Formula	System	Theory	Combined contribution of all hafnium atoms to the net spin magnetisation [electrons]	Combined contribution of all oxygen atoms to the net spin magnetisation [electrons]	Combined contribution of all scandium atoms to the net spin magnetisation [electrons]	Combined contribution of all tungsten atoms to the net spin magnetisation [electrons]
monoclinic HfO₂	Sc–W complex (Sc_{Hf}–W_{Hf}), charge state 0, total spin 1/2, approximate point group C1	PBEsol on HSE06 geometries	0.06	0.25	0.00	0.69